DFT results

Task: estimate the HSE06 result for PbZrO3 (space group P2_1/m) (-1.2% uniaxial strain along [010]).
Answer: calculated bandgap energy 3.81 eV

Q: What does HSE06 give for ordered Hf0.25Zr0.75O2 (space group I-42m) (-0.75% biaxial strain in the (100) plane)?
A: The calculated bandgap energy is 5.66 eV.

Q: What does PBEsol give for ordered Cd0.5Zn0.5Se0.5Te0.5 (space group Pmm2)?
A: The calculated bandgap energy is 0.53 eV.

Q: What does HSE06+D3(BJ) give for YBrClI (space group P-1)?
A: The calculated bandgap energy is 3.59 eV.

Task: estimate the PBEsol result for Pd6AuLi (space group P4/mmm).
Answer: calculated bandgap energy 0.00 eV

Q: What does HSE06 give for Mg2YbWO6 (space group R3) (on the lattice of Mg2ScWO6) (remark: 4f levels left out)?
A: The calculated bandgap energy is 5.00 eV.

Task: estimate the HSE06 result for InSnCrCl6 (space group P3).
Answer: calculated bandgap energy 2.74 eV

Task: estimate the r2SCAN result for Na3Cu3P2Se2S6 (space group P1).
Answer: calculated bandgap energy 1.94 eV

As measured, unstrained PtAl2 (Fm-3m) has a band gap of 0 eV (a metal, no gap).
Q: What does HSE06 give for fluorite-type PtAl2 (space group Fm-3m) (-1% uniaxial strain along [111])?
A: The calculated bandgap energy is 0.00 eV.

Q: What does rev-vdW-DF2 give for AuC2N3 (space group Cmcm)?
A: The calculated bandgap energy is 2.12 eV.

Task: estimate the HSE06 result for Ca6MoWO12 (space group R-3) (+3% uniaxial strain along [11-20]).
Answer: calculated bandgap energy 4.11 eV

Task: estimate the HSE03 result for RbAuF4 (space group P4/mmm).
Answer: calculated bandgap energy 0.00 eV

Task: estimate the r2SCAN+rVV10 result for Co2Ag3Al3 (space group P4/mmm).
Answer: calculated bandgap energy 0.00 eV

Task: estimate the PBEsol0 result for Sr2MnWO6 (space group P2_1/c) (remark: not the ground state).
Answer: calculated bandgap energy 3.20 eV

In experiments on unstrained Sr2Nb2O7 ((110) layered perovskite, Cmc21), the band gap is 4.1 eV.
Q: What does DD-RSH-CAM give for layered perovskite Sr2Nb2O7 (space group Cmc2_1) (-4.5% biaxial strain in the (001) plane)?
A: The calculated bandgap energy is 5.95 eV.

Task: estimate the r2SCAN+SOC result for IrCoIn2 (space group P4/mmm).
Answer: calculated bandgap energy 0.00 eV

Q: What does HSE12 give for SrCaIrAuIn4 (space group P1) (+1% biaxial strain in the (001) plane)?
A: The calculated bandgap energy is 0.00 eV.

Q: What does LDA give for InSeBr (space group P3m1)?
A: The calculated bandgap energy is 1.44 eV.

Task: estimate the HSE06 result for Sr3Rh7Cu2 (space group R-3m) (at 10 GPa).
Answer: calculated bandgap energy 0.00 eV

Q: What does DD-RSH-CAM give for C3H12AlN (space group R3m) (at 3 GPa)?
A: The calculated bandgap energy is 8.81 eV.

Task: estimate the r2SCAN result for Ca2CoCuN2 (space group Pmmm).
Answer: calculated bandgap energy 0.49 eV

Task: estimate the HSE12s result for Y3TaO7 (space group Cmcm) (+6.75% shear strain between [001] and [100]).
Answer: calculated bandgap energy 5.18 eV

Task: estimate the HSE06+D3 result for CS2 (space group P4_2/mnm).
Answer: calculated bandgap energy 4.07 eV

Task: estimate the HISS result for MnCoGe (space group P6_3/mmc) (-2.25% uniaxial strain along [11-20], other dimensions held).
Answer: calculated bandgap energy 0.00 eV